DFT results

According to PBE+D3(BJ), WHf3Se8 [#25] has an electronic density of states near the Fermi level (within about 0.4 eV) of 0.421 states/eV per atom.
At the DFT-PBE level, ScNi2Si2 [I4/mmm] shows an electronic density of states near the Fermi level (within about 0.4 eV) of 0.640 states/eV per atom.
According to DFT-r2SCAN, Al substituting for Sn in SnGe6Si [#156] (substituted fraction x = 1/4) (remark: doubtful) has an electronic density of states near the Fermi level (within about 0.4 eV) of 0.075 states/eV per atom.
According to DFT-r2SCAN, Zn substituting for Ga in InGa [#221] (substituted fraction x = 1/16) (remark: doubtful) has an electronic density of states near the Fermi level (within about 0.4 eV) of 0.441 states/eV per atom.
According to DFT (LDA), Ga substituting for Sn (site 3 of 3) in CuSn3O4 [#99] (substituted fraction x = 1/12) has an electronic density of states near the Fermi level (within about 0.4 eV) of 0.135 states/eV per atom.
At the DFT-PBE level, Pt substituting for Co (site 2 of 2) in Co4NiSi10 [#12] (doped with 25% platinum) shows an electronic density of states near the Fermi level (within about 0.4 eV) of 0.246 states/eV per atom.
At the DFT-PBE level, a neutral vacancy on the Ni sublattice in vaesite (nickel disulphide) (24-atom supercell) shows an electronic density of states near the Fermi level (within about 0.4 eV) of 0.676 states/eV per atom.
At the AM05 level, a neutral vacancy on the B sublattice in ThB6 (thorium hexaboride) [#221] (28-atom supercell) shows an electronic density of states near the Fermi level (within about 0.4 eV) of 0.186 states/eV per atom.
At the DFT-PBE level, Ba2NbSnO6 [#123] (remark: doubtful) shows an electronic density of states near the Fermi level (within about 0.4 eV) of 0.142 states/eV per atom.
According to DFT (LDA), Ru3Al [Fm-3m] has an electronic density of states near the Fermi level (within about 0.4 eV) of 1.227 states/eV per atom.
According to DFT (LDA), a neutral vacancy on the O sublattice (site 1 of 4) in Re3MoO12 [#123] (32-atom supercell) has an electronic density of states near the Fermi level (within about 0.4 eV) of 0.282 states/eV per atom.
According to optB86b-vdW, Sc substituting for Ti in AlB2-type titanium diboride (substituted fraction x = 1/8) has an electronic density of states near the Fermi level (within about 0.4 eV) of 0.133 states/eV per atom.
According to PBE+D3(BJ), HfPtSe3Te [#156] (biaxially strained by -1% in the (0001) plane) has an electronic density of states near the Fermi level (within about 0.4 eV) of 0.235 states/eV per atom.
At the DFT-PBEsol level, Ru substituting for Fe (next to 8 Fe) in Fe9Co7 [Pm-3m] (11.1% Ru) (remark: doubtful) shows an electronic density of states near the Fermi level (within about 0.4 eV) of 0.837 states/eV per atom.
At the RPBE level, theta-tantalum(III) nitride [#187] shows an electronic density of states near the Fermi level (within about 0.4 eV) of 0.052 states/eV per atom.
At the DFT-PBE level, LaY2BiSe4 [#123] shows an electronic density of states near the Fermi level (within about 0.4 eV) of 0.525 states/eV per atom and a maximum zone-centre phonon frequency ω_max of the modelled cell of 190.6 1/cm.